Simulation summary

## methylated amorphous SiO2 with 2.8 × 10¹⁴ Si-CH3/cm² and 1.4 × 10¹⁴ OH/cm² (SiOCH model), reaction tBuCOOH → C5H10O2(CH3)* (in which the surface's Si-C bond parts, with what it took from the surface in brackets; tBuCOOH = pivalic acid), 1.45 nm² supercell, gas pressure 10 Pa
transition-state theory on HSE06-D3(BJ)//r2SCAN+rVV10 results
remark: r2SCAN+rVV10 missed its lab check on sticking probabilities; one patch of a glass that a learned potential made; the slab may have a lower form; with estimated vibrations
log10 of the rate constant from the adsorbed state in s⁻¹ at 250 °C: -20.6